Computed values

## Al1 Au8 (I4/mmm)
r2SCAN results
remark: metallic, and in good metals electrons carry most of the heat
K/G: 9.59
longitudinal wave velocity: 3.18 km s⁻¹
transverse elastic wave velocity vt: 0.96 km s⁻¹
Debye sound velocity vD: 1.10 km s⁻¹
Debye temperature (ΘD): 127 K
κph,min: 0.43 W m-1 K-1

## Ni8 Pt2 Rh1 (C2/m)
r2SCAN results
nickel 3d density of states at the Fermi energy per eV per nickel atom: 1.18
rhodium 4d density of states at the Fermi energy per eV per rhodium atom: 0.84
platinum 5d density of states at the Fermi energy per eV per platinum atom: 0.50

## Bi1 In8 Mg2 (P4/mmm)
r2SCAN results
mean atomic volume: 26.4 A^3/atom

## Au3 Sr5 (I4/mcm)
r2SCAN results
average Bader volume per Sr atom: 24.4 Å³
average Bader volume per Au atom: 46.8 Å³